Calculated properties

| Formula | Space group | System | Method | Result |
|---|---|---|---|---|
| Zr2TeO6 | P21/c | - | TASK | theoretical excess of the least direct gap over the band gap in TASK 0.21 eV |
| Ba13In14OSe12 | Cm, No. 8 | - | r²SCAN+rVV10 | volume 32 Å³/atom |
| CoGeTe | Pbca | - | r2SCAN | volume 18 Å³/atom |
| CaWN2 | P-6m2 | (10-10) surface | r2SCAN | surface energy 2.3 J/m2 |